First-principles data

near-surface diffusion of Cl deeper into Co/Si-terminated CoSi(100), 1.3 Cl atoms/nm², from its most stable site on the surface to that 2.15 to 4.3 Å deep / RPBE + harmonic transition-state theory on rescaled rev-vdW-DF2 geometries and vibrations (remark: not checked against measurements; a lower route may have been missed; the saddle leads to a state with a displaced host atom) / log₁₀[k(200 °C)/s⁻¹] -91.8 / log₁₀[k(300 °C)/s⁻¹] -73.8 / log₁₀[k(400 °C)/s⁻¹] -61.1
C migration (inward) at ZrSi$_2$(021) (Si termination), axes c < a < b, 1.6 C atoms/nm², from its most stable site on the surface to that up to 2.58 Å deep / BEEF-vdW + harmonic transition-state theory on rescaled rev-vdW-DF2 geometries and vibrations (remark: not checked against measurements) / log₁₀[k(200 °C)/s⁻¹] -4.7 / log₁₀[k(300 °C)/s⁻¹] -1.6 / log₁₀[k(400 °C)/s⁻¹] 0.5
inward diffusion of O at the Ru(10-11) surface, the most weakly bound atom of an adsorbed layer of 10.6 O atoms/nm² (7 per cell), with the others left on the surface, from its most stable site up to 2.15 Å deep to that 2.15 to 4.3 Å deep / BEEF-vdW + harmonic transition-state theory on rescaled rev-vdW-DF2 geometries and vibrations (remark: not checked against measurements; a host atom moved far off its site) / log₁₀[k(200 °C)/s⁻¹] -8.5 / log₁₀[k(300 °C)/s⁻¹] -4.8 / log₁₀[k(400 °C)/s⁻¹] -2.2
densified amorphous SiO2, reaction Si-O + HCl → Si-Cl + H-O of one molecule with one Si-O bond, at one 1.62 Å bond picked as typical, with the attacked Si bonded to 4 O, and the leaving O to 2 Si at an angle of 139° to the bond / transition-state theory on r2SCAN+rVV10 (remark: not checked against measurements; the glass is a bond-switching model; may be several orders of magnitude too high; the attacked bond doesn't fully break; no tunnelling or back reaction) / log₁₀ k (k in s⁻¹, from the reactant complex, 25 °C) -10.8 / reaction rate per bond at 25 °C in equilibrium with a gas reservoir at 1 bar (log10 of the value in s⁻¹) -31.7
H in-diffusion at the ferromagnetic Ni(100) surface, 1.8 H atoms/nm², from its most stable site on the surface to that up to 2.15 Å deep, no tunneling / RPBE + harmonic transition-state theory on rescaled rev-vdW-DF2 geometries and vibrations (remark: the same calculation in rev-vdW-DF2 missed its lab check) / log₁₀[k(200 °C)/s⁻¹] 1.6 / log₁₀[k(300 °C)/s⁻¹] 3.5 / log₁₀[k(400 °C)/s⁻¹] 4.9
inward diffusion of H at the Mo/Si-terminated tetragonal MoSi$_2$(110) surface, the most weakly bound atom of an adsorbed layer of 9.3 H atoms/nm² (5 per cell), with the others left on the surface, from its most stable site up to 2.15 Å deep to that 2.15 to 4.3 Å deep, no tunneling / r2SCAN+rVV10 + harmonic transition-state theory on rescaled rev-vdW-DF2 geometries and vibrations (remark: not checked against measurements) / log₁₀[k(200 °C)/s⁻¹] 6.4 / log₁₀[k(300 °C)/s⁻¹] 7.6 / log₁₀[k(400 °C)/s⁻¹] 8.4
amorphous Hf2Si2O5N2, reaction Si-O + NH3 → Si-NH2 + H-O of one molecule with one Si-O bond, at one 1.6 Å bond picked as typical, with the attacked Si bonded to 2 O and 2 N, and the leaving O to 1 Si and 2 Hf at angles of 94° and 154° to the bond / transition-state theory on r2SCAN+rVV10 (remark: not checked against measurements; a learned potential made the glass; other bonds change too; the search is unsure in glasses with a metal; the highest of 3 saddles; includes the molecule's move from another atom, where it may react more easily; rough, as the saddle's unstable mode wasn't resolved; a higher saddle may lie on the way; no tunnelling or back reaction) / log₁₀ k (k in s⁻¹, from the reactant complex, 400 °C) -3.6 / log₁₀ k (k in s⁻¹, from the reactant complex, 900 °C) 3.3
H out-diffusion at the Pd(111) surface, the most weakly bound atom of an adsorbed layer of 10.1 H atoms/nm² (6 per cell), with the others left on the surface, from its most stable site up to 2.15 Å deep to that on the surface, no tunneling / RPBE + harmonic transition-state theory on rescaled rev-vdW-DF2 geometries and vibrations (remark: not checked against measurements) / log₁₀[k(200 °C)/s⁻¹] 11.8 / log₁₀[k(300 °C)/s⁻¹] 11.9 / log₁₀[k(400 °C)/s⁻¹] 12.0
inward diffusion of F at the Ir(111) surface, the most weakly bound atom of an adsorbed layer of 5.2 F atoms/nm² (3 per cell), with the others left on the surface, from its most stable site on the surface to that 2.15 to 4.3 Å deep / rev-vdW-DF2 + harmonic transition-state theory (remark: not checked against measurements; metastable, as a structure with another adatom moved lies lower; rough, as the saddle is mainly a motion of other atoms; the saddle leads to a state with a displaced host atom; the saddle leads to a state with another adatom moved) / log₁₀[k(200 °C)/s⁻¹] -57.5 / log₁₀[k(300 °C)/s⁻¹] -45.3 / log₁₀[k(400 °C)/s⁻¹] -36.7
outward diffusion of O at the Si-terminated C49-TiSi2(021) surface, axes a < c < b, the most weakly bound atom of an adsorbed layer of 4.9 O atoms/nm² (4 per cell), with the others left on the surface, from its most stable site 2.37 to 4.73 Å deep to that up to 2.37 Å deep / RPBE + harmonic transition-state theory on rescaled rev-vdW-DF2 geometries and vibrations (remark: not checked against measurements; the real surface would probably be partly covered by its own adatoms) / log₁₀[k(200 °C)/s⁻¹] 7.1 / log₁₀[k(300 °C)/s⁻¹] 8.1 / log₁₀[k(400 °C)/s⁻¹] 8.9
N migration (inward) at NbSi$_2$(10-12) (Si termination), the most weakly bound atom of an adsorbed layer of 9.8 N atoms/nm² (10 per cell), with the others left on the surface, from its most stable site up to 2.15 Å deep to that 2.15 to 4.3 Å deep / r2SCAN+rVV10 + harmonic transition-state theory on rescaled rev-vdW-DF2 geometries and vibrations (remark: not checked against measurements; the layer reconstructs the surface, and other reconstructions may be lower) / log₁₀[k(200 °C)/s⁻¹] -7.9 / log₁₀[k(300 °C)/s⁻¹] -4.2 / log₁₀[k(400 °C)/s⁻¹] -1.6
amorphous-phase TiSi$_2$O$_6$, reaction Si-O + NH3 → Si-NH2 + H-O of one molecule with one Si-O bond, at one 1.63 Å bond picked as typical, with the attacked Si bonded to 4 O, and the leaving O to 2 Si at an angle of 126° to the bond / transition-state theory on r2SCAN+rVV10 (remark: not checked against measurements; a learned potential made the glass; other bonds change too; the search is unsure in glasses with a metal; includes the molecule's move from another atom, where it may react more easily; no tunnelling or back reaction) / log₁₀ k (k in s⁻¹, from the reactant complex, 400 °C) -4.3 / log₁₀ k (k in s⁻¹, from the reactant complex, 900 °C) 2.8
phosphosilicate glass with one P to eight Si (modelled as Si32P4O74), reaction Si-O + H2S → Si-SH + H-O of one molecule with one Si-O bond, at one 1.62 Å bond picked for a low transition state, with the attacked Si bonded to 4 O, and the leaving O to 2 Si at an angle of 132° to the bond / transition-state theory on r2SCAN+rVV10 (remark: not checked against measurements; the glass is a bond-switching model; may be several orders of magnitude too high; no tunnelling or back reaction) / log₁₀ k (k in s⁻¹, from the reactant complex, 25 °C) -9.5 / reaction rate per bond at 25 °C in equilibrium with a gas reservoir at 1 bar (log10 of the value in s⁻¹) -15.0
F migration toward the Co/Si-terminated (110) face of CoSi$_2$ from just beneath it, the most weakly bound atom of an adsorbed layer of 4.9 F atoms/nm² (4 per cell), with the others left on the surface, from its most stable site 2.15 to 4.3 Å deep to that up to 2.15 Å deep / r2SCAN+rVV10 + harmonic transition-state theory on rescaled rev-vdW-DF2 geometries and vibrations (remark: not checked against measurements; metastable, as a structure with another adatom moved lies lower) / log₁₀[k(200 °C)/s⁻¹] 3.1 / log₁₀[k(300 °C)/s⁻¹] 4.8 / log₁₀[k(400 °C)/s⁻¹] 6.0
amorphous-phase As$_2$Se$_3$, reaction As-As + HF → As-F + H-As of one molecule with one As-As bond, at one 2.55 Å bond picked for a low transition state, with the attacked As bonded to 2 Se and 1 As, and the leaving As to 2 Se and 1 As at angles of 101° and 103° to the bond / transition-state theory on r2SCAN+rVV10 (remark: not checked against measurements; a learned potential made the glass; other bonds change too; may be several orders of magnitude too high; the highest of 3 saddles; no tunnelling or back reaction) / log₁₀ k (k in s⁻¹, from the reactant complex, 25 °C) -7.6 / reaction rate per bond at 25 °C in equilibrium with a gas reservoir at 1 bar (log10 of the value in s⁻¹) -7.6
amorphous-phase CaMgSi$_2$O$_6$, reaction Si-O + NH3 → Si-NH2 + H-O of one molecule with one Si-O bond, at one 1.6 Å bond picked as typical, with the attacked Si bonded to 4 O, and the leaving O to 1 Si, 1 Mg and 1 Ca at angles of 118° and 144° to the bond / transition-state theory on r2SCAN+rVV10 (remark: not checked against measurements; a learned potential made the glass; other bonds change too; the search is unsure in glasses with a metal; includes the molecule's move from another atom, where it may react more easily; leaves out any barrier to the bond's final parting; no tunnelling or back reaction) / log₁₀ k (k in s⁻¹, from the reactant complex, 400 °C) 2.8 / log₁₀ k (k in s⁻¹, from the reactant complex, 900 °C) 7.4
inward N diffusion at Mo(100), the most weakly bound atom of an adsorbed layer of 5.0 N atoms/nm² (4 per cell), with the others left on the surface, from its most stable site up to 2.15 Å deep to that 2.15 to 4.3 Å deep / RPBE + harmonic transition-state theory on rescaled rev-vdW-DF2 geometries and vibrations (remark: not checked against measurements) / log₁₀[k(200 °C)/s⁻¹] -4.7 / log₁₀[k(300 °C)/s⁻¹] -1.6 / log₁₀[k(400 °C)/s⁻¹] 0.5
amorphous-phase Zn$_2$SiO$_4$, reaction Zn-O + H2 → Zn-H + H-O of one molecule with one Zn-O bond, at one 1.87 Å bond picked as typical, with the attacked Zn bonded to 4 O, and the leaving O to 1 Si and 2 Zn at angles of 111° and 127° to the bond / transition-state theory on r2SCAN+rVV10 (remark: not checked against measurements; a learned potential made the glass; may be several orders of magnitude too high; the search is unsure in glasses with a metal; reducing the cations instead may be far more favourable; no tunnelling or back reaction) / log₁₀ k (k in s⁻¹, from the reactant complex, 25 °C) -15.7 / reaction rate per bond at 25 °C in equilibrium with a gas reservoir at 1 bar (log10 of the value in s⁻¹) -21.0
amorphous-phase La$_2$Si$_2$O$_7$, reaction Si-O + NH3 → Si-NH2 + H-O of one molecule with one Si-O bond, at one 1.61 Å bond picked as typical, with the attacked Si bonded to 4 O, and the leaving O to 1 Si and 2 La at angles of 95° and 139° to the bond / transition-state theory on r2SCAN+rVV10 (remark: not checked against measurements; a learned potential made the glass; other bonds change too; the search is unsure in glasses with a metal; includes the molecule's move from another atom, where it may react more easily; the attacked bond doesn't fully break; no tunnelling or back reaction) / log₁₀ k (k in s⁻¹, from the reactant complex, 400 °C) -1.6 / log₁₀ k (k in s⁻¹, from the reactant complex, 900 °C) 4.8
outward diffusion of P at the Rh(111) surface, 1.8 P atoms/nm², from its most stable site 2.15 to 4.3 Å deep to that on the surface / RPBE + harmonic transition-state theory on rescaled rev-vdW-DF2 geometries and vibrations (remark: not checked against measurements; the saddle leads to a state with a displaced host atom) / log₁₀[k(200 °C)/s⁻¹] 5.8 / log₁₀[k(300 °C)/s⁻¹] 7.1 / log₁₀[k(400 °C)/s⁻¹] 8.0
inward diffusion of F at the Ni/Si-terminated NiSi(010) surface, axes b < a < c, the most weakly bound atom of an adsorbed layer of 5.2 F atoms/nm² (3 per cell), with the others left on the surface, from its most stable site up to 2.15 Å deep to that 2.15 to 4.3 Å deep / rev-vdW-DF2 + harmonic transition-state theory (remark: not checked against measurements; a host atom moved far off its site; metastable, as a structure with a displaced host atom lies lower; a whole plane shifted sideways, so it may depend on the slab's size) / log₁₀[k(200 °C)/s⁻¹] -1.0 / log₁₀[k(300 °C)/s⁻¹] 1.4 / log₁₀[k(400 °C)/s⁻¹] 3.0
O migration toward the Si/Ti-terminated (0001) face of Ti$_5$Si$_3$ from just beneath it, the most weakly bound atom of an adsorbed layer of 10.4 O atoms/nm² (5 per cell), with the others left on the surface, from its most stable site up to 2.15 Å deep to that on the surface / RPBE + harmonic transition-state theory on rescaled rev-vdW-DF2 geometries and vibrations (remark: not checked against measurements; the saddle leads to a state with another adatom moved) / log₁₀[k(200 °C)/s⁻¹] -9.4 / log₁₀[k(300 °C)/s⁻¹] -5.6 / log₁₀[k(400 °C)/s⁻¹] -2.8
N in-diffusion at the ferromagnetic Co(0001) surface, the most weakly bound atom of an adsorbed layer of 10.5 N atoms/nm² (5 per cell), with the others left on the surface, from its most stable site on the surface to that up to 2.15 Å deep / r2SCAN+rVV10 + harmonic transition-state theory on rescaled rev-vdW-DF2 geometries and vibrations (remark: not checked against measurements; a lower route may have been missed) / log₁₀[k(200 °C)/s⁻¹] 1.8 / log₁₀[k(300 °C)/s⁻¹] 3.7 / log₁₀[k(400 °C)/s⁻¹] 5.1
N out-diffusion at the Si-terminated tetragonal WSi$_2$(112) surface, the most weakly bound atom of an adsorbed layer of 4.8 N atoms/nm² (4 per cell), with the others left on the surface, from its most stable site up to 2.15 Å deep to that on the surface / rev-vdW-DF2 + harmonic transition-state theory (remark: not checked against measurements; the saddle leads to a state with a displaced host atom) / log₁₀[k(200 °C)/s⁻¹] 11.0 / log₁₀[k(300 °C)/s⁻¹] 11.3 / log₁₀[k(400 °C)/s⁻¹] 11.5